Task: estimate the GGA-PBEsol result for rhombohedral CdLi4As2 [R-3m].
Answer: calculated density 4.125 g/cm3, average nearest-neighbor distance 2.613 angstrom, a-axis length 4.357 angstrom, lattice parameter c 21.30 angstrom and average nearest-neighbor distance at the 14-coordinate Li site 3.061 angstrom

Task: estimate the r2SCAN+D3(BJ) result for orthorhombic AgO2F [C222_1].
Answer: calculated density 5.215 g/cm3, average nearest-neighbor distance 1.690 angstrom, a-axis length 6.097 angstrom, b lattice parameter 6.774 angstrom and lattice parameter c 4.899 angstrom

Task: estimate the r²SCAN result for gamma-Bi2Sn2O7 (ε_[110] = +2%, uniaxial).
Answer: calculated density 8.400 g/cm3, average nearest-neighbor distance 2.132 angstrom, shortest Sn nearest-neighbour distance 2.058 angstrom, maximum distance from Sn to its first-shell neighbors 2.099 angstrom and average Poisson strain -0.591 %

As measured, Cu2ZnSnS4 (kesterite, I-4) has a density of 4.56 g/cm³.
Task: estimate the r²SCAN result for orthorhombic Cu2ZnSnS4 [Pmc2_1].
Answer: calculated density 4.578 g/cm3, average nearest-neighbor distance 2.303 angstrom, a-axis length 7.616 angstrom, b lattice parameter 6.620 angstrom and lattice parameter c 6.323 angstrom

Task: estimate the r²SCAN result for Ti3W [Immm].
Answer: calculated density 8.129 g/cm3, average nearest-neighbor distance 2.660 angstrom, a-axis length 3.213 angstrom, b lattice parameter 4.557 angstrom, lattice parameter c 9.138 angstrom and average nearest-neighbor distance at the 14-coordinate Ti site 2.986 angstrom

Q: What does r2SCAN+D3(BJ) give for tetragonal SrAs4O6Br2 [I4/mmm]?
A: The calculated density is 5.309 g/cm3, the average nearest-neighbor distance is 2.202 angstrom, the a-axis length is 3.599 angstrom, the lattice parameter c is 31.06 angstrom and the average nearest-neighbor distance at the 4-coordinate As site is 2.032 angstrom.

In the lab, CuS (hexagonal, P63/mmc) shows a density of 4.6 g/cm³ (298 K).
Q: What does r²SCAN give for hexagonal CuS [P6_3mc]?
A: The calculated density is 4.611 g/cm3, the average nearest-neighbor distance is 2.231 angstrom, the a-axis length is 3.580 angstrom, the lattice parameter c is 6.204 angstrom and the d_min(Cu–any atom) is 2.231 angstrom.

Task: estimate the r²SCAN result for monoclinic Ti3Pt5 [P2/m].
Answer: calculated density 15.23 g/cm3, average nearest-neighbor distance 2.716 angstrom, a-axis length 5.561 angstrom, b lattice parameter 3.942 angstrom, lattice parameter c 5.565 angstrom and lattice angle β of the conventional cell 90.79 deg

Task: estimate the rev-vdW-DF2 result for monoclinic HfNbPt2S8 [P2/m].
Answer: calculated density 6.381 g/cm3, average nearest-neighbor distance 2.443 angstrom, a-axis length 8.053 angstrom, b lattice parameter 3.561 angstrom, lattice parameter c 8.337 angstrom and lattice angle β of the conventional cell 92.26 deg

Q: What does GGA-PBEsol give for Ni2Co3Pd2 [C2/m]?
A: The calculated density is 10.24 g/cm3, the average nearest-neighbor distance is 2.451 angstrom, the a-axis length is 8.093 angstrom, the b lattice parameter is 3.624 angstrom, the lattice parameter c is 5.659 angstrom and the lattice angle β of the conventional cell is 97.94 deg.

Q: What does GGA-PBEsol give for hexagonal FeCo4Ni [P6/mmm]?
A: The calculated density is 9.084 g/cm3, the average nearest-neighbor distance is 2.311 angstrom, the a-axis length is 3.915 angstrom, the lattice parameter c is 4.823 angstrom and the average nearest-neighbor distance at the 14-coordinate Ni site is 2.543 angstrom.

Q: What does r²SCAN give for tetragonal LaNbS4 [I4_1/a]?
A: The calculated density is 3.978 g/cm3, the average nearest-neighbor distance is 2.404 angstrom, the a-axis length is 6.437 angstrom, the lattice parameter c is 14.51 angstrom and the average nearest-neighbor distance at the 4-coordinate Nb site is 2.289 angstrom.

Q: What does r²SCAN give for cubic Ba2Fe2O7 [Fd-3m]?
A: The calculated density is 5.699 g/cm3, the average nearest-neighbor distance is 2.042 angstrom, the a-axis length is 10.51 angstrom and the average nearest-neighbor distance at the 6-coordinate Fe site is 1.954 angstrom.

Task: estimate the r²SCAN result for In3PAs2 [I-4m2].
Answer: calculated density 5.277 g/cm3, average nearest-neighbor distance 2.606 angstrom, a-axis length 4.272 angstrom, lattice parameter c 18.11 angstrom and average nearest-neighbor distance at the 4-coordinate In site 2.616 angstrom

Q: What does GGA-PBEsol give for trigonal Rb2PtC6N6 [P-31m]?
A: The calculated density is 2.493 g/cm3, the average nearest-neighbor distance is 1.466 angstrom, the a-axis length is 7.728 angstrom, the lattice parameter c is 6.726 angstrom and the average nearest-neighbor distance at the 6-coordinate Rb site is 2.989 angstrom.

Q: What does GGA-PBEsol give for cubic Ni2CoPb [F-43m]?
A: The calculated density is 12.11 g/cm3, the average nearest-neighbor distance is 2.575 angstrom, the a-axis length is 5.948 angstrom and the average nearest-neighbor distance at the 8-coordinate Pb site is 2.575 angstrom.